Within RPBE ΔSCF on r²SCAN+rVV10 geometries, a surface Ru atom (bonded to O and 9 Ru, and to B of the adsorbate; 1.1 Å below the adsorbate-free surface's top heavy atom) beside intact adsorbed BCl3 on Ru(0001) with a quarter monolayer of atomic oxygen adsorbed at hcp hollows in a (2×2) arrangement (surface coverage 0.99 nm⁻²) (remark: its lab check passed, but had no case like this; at best metastable, as a reacted form is lower) is found to have a core-level Ru 3d5/2 binding energy (from the Fermi level, calibrated to one measured line) of 279.93 eV and a core-level Ru 3d5/2 binding-energy shift (relative to the substrate's own line) of -0.07 eV.